With HSE, we obtain for TiNi5 (F-43m) a largest normal-mode wavenumber at the simulation cell's Brillouin-zone center of 452.4 cm-1, an isotropic Poisson ratio (VRH) of 0.297, a longitudinal sound velocity vl (polycrystalline) of 6.390 km/s, a shear sound speed (polycrystalline) of 3.433 km/s and an elastic Debye temperature θD of 507.4 K. With GGA-PBEsol, we obtain for Cd4Se3S (P-43m) a largest normal-mode wavenumber at the simulation cell's Brillouin-zone center of 256.3 cm-1 and a ΔH_mix relative to CdS (F-43m) and CdSe (F-43m) of 4.231 meV atom⁻¹. Calculations on LiAg2PSe4 (I-42m) with GGA-PBEsol yield a largest normal-mode wavenumber at the simulation cell's Brillouin-zone center of 385.5 cm-1, a median optical excitation energy of 3.746 eV and a ΔH_mix relative to Li3PSe4 (I-42m) and Ag3PSe4 (I-42m) of -1.602 meV atom⁻¹. Calculations on ZrPtNi2Pd2 (Imm2) with EAM (force field) yield a largest normal-mode wavenumber at the simulation cell's Brillouin-zone center of 355.6 cm-1. Calculations on YLuCl3F3 (Fmm2) with PET-MAD-S 1.6 (machine-learned potential) yield a largest normal-mode wavenumber at the simulation cell's Brillouin-zone center of 548.2 cm-1. With GGA-PBEsol, we obtain for Cu3NiSe4 (P-43m) a largest normal-mode wavenumber at the simulation cell's Brillouin-zone center of 235.3 cm-1, an isotropic Poisson ratio (VRH) of 0.301, a longitudinal sound velocity vl (polycrystalline) of 2.752 km/s, a shear sound speed (polycrystalline) of 1.468 km/s and an elastic Debye temperature θD of 183.0 K. Calculations on Cd2HfTiO6 (R3) with GGA-PBEsol yield a largest normal-mode wavenumber at the simulation cell's Brillouin-zone center of 667.9 cm-1, a median optical excitation energy of 6.773 eV and a ΔH_mix relative to CdHfO3 (R-3) and CdTiO3 (R-3) of 5.660 meV atom⁻¹. With SevenNet-0+D3(BJ) (machine-learned potential), we obtain for Pb2TiRuO6 (Pm) a largest normal-mode wavenumber at the simulation cell's Brillouin-zone center of 614.0 cm-1. Calculations on MgHgZn6S4Te4 (Pm) with SevenNet-l3i5 (machine-learned potential) yield a largest normal-mode wavenumber at the simulation cell's Brillouin-zone center of 292.7 cm-1 and a ΔH_mix relative to MgZn3S2Te2 (R3m) and HgZn3S2Te2 (R3m) of 0.056 meV atom⁻¹. Calculations on La4Pt6ZnHgSn8 (I-42m) with PET-MAD-S 1.6 (machine-learned potential) yield a largest normal-mode wavenumber at the simulation cell's Brillouin-zone center of 201.5 cm-1. Calculations on TiNb5Co3Ni3 (Imm2) with PET-OMat-S (machine-learned potential) yield a largest normal-mode wavenumber at the simulation cell's Brillouin-zone center of 286.1 cm-1. With GGA-PBEsol, we obtain for La2Bi2O4TeSe (Pm) a largest normal-mode wavenumber at the simulation cell's Brillouin-zone center of 439.5 cm-1 and a ΔH_mix relative to LaBiO2Se (P21/m) and LaBiO2Te (P21/m) of 10.37 meV atom⁻¹. Calculations on Y2Ir6B (Fm-3m) with GGA-PBEsol yield a largest normal-mode wavenumber at the simulation cell's Brillouin-zone center of 618.4 cm-1, an isotropic Poisson ratio (VRH) of 0.280, a longitudinal sound velocity vl (polycrystalline) of 5.024 km/s, a shear sound speed (polycrystalline) of 2.776 km/s and an elastic Debye temperature θD of 373.0 K. With MACE-MPA-0 (machine-learned potential), we obtain for Ba6Al3InO12 (Amm2) a largest normal-mode wavenumber at the simulation cell's Brillouin-zone center of 677.4 cm-1. Calculations on GeScBiTe4 (I-4m2) with PET-OMat-S (machine-learned potential) yield a largest normal-mode wavenumber at the simulation cell's Brillouin-zone center of 222.7 cm-1. With PET-OMat-S (machine-learned potential), we obtain for Ba3Sr3Mg3Zn2HgN3 (Pmmm) a largest normal-mode wavenumber at the simulation cell's Brillouin-zone center of 540.8 cm-1 and a ΔH_mix relative to BaSrMgZnN (Pmmm) and BaSrMgHgN (Pmmm) of -0.102 meV atom⁻¹.